compound; symmetry; system; method; remark; result
KC; No. 71; (100) surface, 7.0 Å thick; PBE+D3(BJ); doubtful: it includes the strain energy of another functional's geometry; specific surface energy 0.40 J/m2
diamond cubic silicon; No. 227; neutral monovacancy, supercell of 54 atoms; PBE; doubtful; "net μ_spin per cell 0.248 μB; maximum local spin moment 0.016 μB"
CrMnTe2; No. 164; -; LDA; -; net magnetic moment μ 1.84 μ_B/atom
PtNi4Al5; No. 123; (110) surface, 4.1 Å thick; PBEsol; -; near-Fermi-level density of states (DOS, window half-width ≈ 0.2 eV) 0.723 states/eV per atom
Bi2SSeTe; R3m; -; PBE+D3(BJ); -; lowest optical phonon frequency at Γ (imaginary shown as negative) 40.08 cm-1
Cs2HF; No. 166; neutral H vacancy, supercell of 28 atoms; PBEsol; -; "net μ_spin per cell 1 μB; maximum local spin moment 0.012 μB"
MoOSe; No. 198; (001) surface, 11.1 Å thick; r2SCAN; doubtful: the cells may differ in a second way, such as a distortion that only some of them made, so their differences needn't come from the stated change; specific surface energy 0.08 J/m2
In2Al2S5O; No. 5; -; PBEsol; -; "harmonic mean of the directional hole effective masses 1.111 m₀; ΔE_mix vs. R32 InAlO3 and R32 InAlS3 77.46 meV per atom"
Ni2MnGa; No. 139; (100) surface, 7.5 Å thick; PBE; -; E_vac − EF 4.23 eV
ZrSnHf4O12; No. 23; -; PBEsol; -; ΔE_mix vs. C222 ZrHf2O6 and C222 SnHf2O6 -0.153 meV per atom
PbHgTe2; No. 160; two-dimensional structure, 1 layer thick; r²SCAN+D3(BJ); -; "average distance from each atom to its closest neighbor 2.889 Å; thickness between the outermost atoms 5.367 Å; unit-cell edge length a 4.550 Å"
ZrNCl; R-3m; sheet, 2 layers; LDA; -; valence band maximum below the vacuum level 6.84 eV
Pb3SeTe2; P-3m1; neutral Pb vacancy (next to 3 Se and 3 Te), 24-atom cell, from the pure elements; PBE; -; E_f 2.02 eV
Y3InC; No. 221; neutral Y-on-In antisite, pure-element reservoirs, 35-atom supercell; LDA; doubtful: it includes the strain energy of another functional's geometry; E_f 3.57 eV
In3Al2P5; No. 119; (100) surface, 8.1 Å thick; PET-OMAD-S (machine-learned potential); -; specific surface energy 0.79 J/m2
Ti2SiGe; No. 47; neutral Ge-on-Ti antisite (site 2 of 2), supercell of 32 atoms; PBE; -; near-Fermi-level density of states (DOS, window half-width ≈ 0.4 eV) 0.639 states/eV per atom
Ti3CoPd2Ge3; Amm2; (110) surface, 7.1 Å film; PBE; -; specific surface energy 1.82 J/m2
PbF2; Fm-3m; (111) surface, 13.8 Å film; rSCAN; doubtful: it includes the strain energy of another functional's geometry; specific surface energy 0.27 J/m2
Ag2GaAlO4; No. 164; substitutional Zn on the Al site, substituted fraction x = 1/4; PBEsol; doubtful: it includes the strain energy of another functional's geometry; ΔE_sub 5.16 eV
1T-tantalum disulfide; -; two-dimensional structure, N = 2 layers; WC; -; near-Fermi-level density of states (DOS, window half-width ≈ 0.2 eV) 0.490 states/eV per atom
LaIrNiAs2; No. 129; (100) surface, 4.4 Å thick; PBE; -; "average distance from each atom to its closest neighbor 2.482 Å; film thickness measured between the outermost atomic centers 2.924 Å; minimum atomic pair distance r_min 2.376 Å"
CdGeO3 (cadmium metagermanate); No. 167; (11-20) surface, 5.3 Å thick; rev-vdW-DF2; -; calculated Eg (direct) 1.201 eV
Sn3GeO8; No. 71; neutral Sn vacancy (site 2 of 2), supercell of 24 atoms; PBE0; doubtful; calculated max. energy gap near EF 1.948 eV
CsI; Fm-3m; neutral I vacancy, 32-atom cell, Cs-rich; PBEsol+D3(BJ); doubtful: it includes the strain energy of another functional's geometry; E_f 0.38 eV